| Crystal | Space group | System | Method | Remark | Result |
|---|---|---|---|---|---|
| La-Au compound LaAu | P63/mmc | - | r2SCAN+rVV10 | - | mean atomic volume 29.9 Å³ per atom |
| cesium sodium zinc fluoride Cs2NaZnF6 | Fm-3m | +0.5% (111) biaxial strain | PET-OMAD-S (machine-learned potential) | - | mean atomic volume 16.3 Å³ per atom |
| Pb4SnSe2Te3 | R-3m | +2.25% (0001) biaxial strain | r²SCAN | - | calculated direct band gap 0.682 eV |
| BaYPt4 | F-43m | - | MACE-MPA-0 (machine-learned potential) | - | min. optical phonon freq. at Γ (imag. as negative) 72.11 cm⁻¹ |
| FePd3Cu | Cmcm | - | PBEsol | - | min. optical phonon freq. at Γ (imag. as negative) 98.99 cm⁻¹ |
| magnesium cadmium zinc telluride Mg2Cd2ZnTe5 | R3m | - | PBEsol | - | mean atomic volume 25.8 Å³ per atom |
| CSe2 | Cmce | - | r2SCAN0 | - | calculated direct band gap 3.645 eV |
| Sn3Hf3C4Ge2 | Pmm2 | - | PBEsol | - | formation enthalpy 0.23 eV/atom |
| Rh3Pb2S2 | R-3m | +1.6% biaxial strain in the (0001) plane | r²SCAN | - | calculated band gap Eg 0.00 eV |
| AuS2Br | C2221 | - | DD-r2SCANH | - | calculated direct band gap 1.798 eV |
| lithium zirconium iridium silicide LiZrIrSi | F-43m | - | r²SCAN | - | bulk modulus K 168 GPa |
| La-Pt-In-Cd compound La2Pt4InCd3 | P-4m2 | - | TASK | - | reflectivity at 589 nm 59.55 %; refractive index at 589 nm 1.804; imaginary part of the refractive index at 589 nm 3.159; refractive index at 193 nm 1.063; imaginary part of the refractive index at 193 nm 1.609 |
| La-Ir-Al compound LaIrAl | P-62m | - | SevenNet-l3i5 (machine-learned potential) | - | formation enthalpy -0.84 eV/atom |
| Pd-Ni-Au-Sn compound PdNi6Au3Sn2 | P-3m1 | - | PBEsol | - | calculated band gap Eg 0.00 eV |
| Sb3S3O2 | I4/mmm | -3% biaxial strain in the (001) plane | rev-vdW-DF2 | - | mean atomic volume 18.5 Å³ per atom |
| Mg3TeSe2 | Immm | - | HSE06 | - | calculated direct band gap 1.542 eV; hole effective mass (harmonic mean over directions) 0.461 mₑ |
| barium chromium oxide Ba6Cr3O14 | P3 | - | SevenNet-l3i5 (machine-learned potential) | - | min. optical phonon freq. at Γ (imag. as negative) -194.0 cm⁻¹ |
| TiW2CrN2 | P4mm | - | HSE06 | - | N(E) within ~0.2 eV of EF 0.196 states/eV per atom |
| W-Pt compound WPt3 | R-3m | - | optB88-vdW | - | calculated band gap Eg 0.00 eV |
| Bi3S3Se2 | I4/mmm | - | r2SCAN+D3(BJ) | doubtful: this method may have relaxed the cell to another structure than the given one | formation enthalpy -0.13 eV/atom |
| barium bismuth oxide Ba7Bi3O2 | I4/mmm | - | PBEsol | - | N(E) within ~0.4 eV of EF 0.449 states/eV per atom |
| BiSeBr | P63mc | - | PET-OMAD-S+D3(BJ) (machine-learned potential) | - | elastic modulus C44 15.84 GPa; VRH Poisson's ratio 0.290 |
| CoPtPd2Si5 | P3m1 | +3% uniaxial strain along [0001] | PBEsol | - | N(E) within ~0.2 eV of EF 0.362 states/eV per atom; applied uniaxial stress (σ > 0 for tension) 3.657 GPa |
| RaSrSTe | R3m | - | HSE06 | - | conduction-band effective mass 0.40 mₑ |